At the PET-OMat-S (machine-learned potential) level, C15 TiCr2 shows a polycrystalline longitudinal sound velocity of 6.631 km s⁻¹, a transverse wave speed c_T in a polycrystalline solid of 3.135 km s⁻¹ and a Debye temperature (elastic) of 442.0 K.
According to PBEsol, Ta4MoWFe2 [P4/mmm] ((1+1) SL) has a polycrystalline longitudinal sound velocity of 4.827 km s⁻¹, a transverse wave speed c_T in a polycrystalline solid of 2.340 km s⁻¹ and a Debye temperature (elastic) of 316.0 K.
At the PET-OMat-S (machine-learned potential) level, MgZrCo4 [F-43m] shows a polycrystalline longitudinal sound velocity of 5.293 km s⁻¹, a transverse wave speed c_T in a polycrystalline solid of 2.668 km s⁻¹ and a Debye temperature (elastic) of 375.0 K.